DFT results

According to r2SCAN meta-GGA, a Ga atom (neighbours O at 1.81, 1.83, 1.86 and 1.87 Å; nearest metal Ga at 3.02 Å; 2.45 Å from the defect) at interstitial H (charge +1; as a hydroxyl; nearest metals Ga at 2.4 Å, Ga at 2.5 Å, Ga at 2.6 Å, Ga at 3.0 Å and Ga at 3.4 Å) in amorphous indium-gallium oxide (1:5 In:Ga) (remark: such values missed their lab check; a learned potential made the glass) has a gallium-71 quadrupolar coupling C_Q of 14.7 MHz and a quadrupolar asymmetry of 0.83.

At the r2SCAN meta-GGA level, a Ga atom (bonded to 5 O; 3.50 Å from the defect) at an O vacancy (charge 0; the missing O was bonded to 3 Ga; nearest metals Ga at 1.3 Å, Ga at 1.4 Å, Ga at 3.0 Å, Ga at 3.2 Å and Ga at 3.5 Å) in amorphous Ga-Zn oxide (Ga:Zn = 5:1) (remark: such values missed their lab check; a learned potential made the glass; includes a lasting rearrangement of the glass) shows a gallium-71 quadrupolar coupling C_Q of 10.4 MHz and a quadrupolar asymmetry of 0.80.

At the LAK on r2SCAN geometries level, a Ga atom (bonded to 5 O; 3.93 Å from the defect) at interstitial H (charge -1; as H on metal; nearest metals Ga at 1.6 Å, Ga at 2.3 Å, Ga at 3.0 Å, Ga at 3.1 Å and Ga at 3.2 Å) in a-Ga2O3 (remark: such values missed their lab check; a learned potential made the glass; usually not the lowest form at this charge) shows a gallium-71 quadrupolar coupling C_Q of -24.8 MHz.

At the LAK on r2SCAN geometries level, a Ga atom (bonded to 4 O at 1.81 to 1.90 Å) (the lower in coupling of 2 such) in amorphous gallium-zinc oxide (2:1 Ga:Zn) (no defects, quench #8) (remark: such values missed their lab check; a learned potential made the glass) shows a gallium-71 quadrupolar coupling C_Q of -9.1 MHz.

At the LAK on r2SCAN geometries level, a Ga atom (bonded to 4 O at 1.78 to 1.97 Å) in amorphous In-Ga oxide (In:Ga = 1:2) (defect-free, quenched sample 8) (remark: such values missed their lab check; a learned potential made the glass) shows a gallium-71 quadrupolar coupling C_Q of -29.2 MHz.

At the r2SCAN meta-GGA level, a Ga atom (bonded to 4 O; 3.38 Å from the defect) at interstitial H (charge -1; as H on metal; nearest metals Ga at 1.6 Å, Zn at 2.1 Å, Ga at 2.9 Å, Zn at 3.0 Å and Zn at 3.3 Å) in amorphous gallium-zinc oxide (1:1 Ga:Zn) (remark: such values missed their lab check; a learned potential made the glass; usually not the lowest form at this charge) shows a gallium-71 quadrupolar coupling C_Q of 21.3 MHz and a quadrupolar asymmetry of 0.73.